DFT results

Within DFT-PBEsol, Fe4 Ni1 Pt1 (Cmmm) is found to have a longitudinal speed of sound in a polycrystal of 4.930 km/s, a transverse speed of sound in a polycrystal of 2.315 km/s and an elastic Debye temperature of 340.1 K.

Within DFT-PBEsol, Al5 As2 Bi1 Se3 (Pmm2) is found to have a longitudinal speed of sound in a polycrystal of 4.096 km/s, a transverse speed of sound in a polycrystal of 2.243 km/s and an elastic Debye temperature of 253.2 K.

Au1 In2 Pd1 (Fm-3m) was studied in PET-OMat-S (machine-learned potential), where its longitudinal speed of sound in a polycrystal equals 3.188 km/s, its transverse speed of sound in a polycrystal equals 0.946 km/s and its elastic Debye temperature equals 119.5 K.

Within DFT-PBEsol, Ga1 In2 Rh2 Ru1 (I4/mmm) is found to have a longitudinal speed of sound in a polycrystal of 5.115 km/s, a transverse speed of sound in a polycrystal of 2.590 km/s and an elastic Debye temperature of 348.3 K.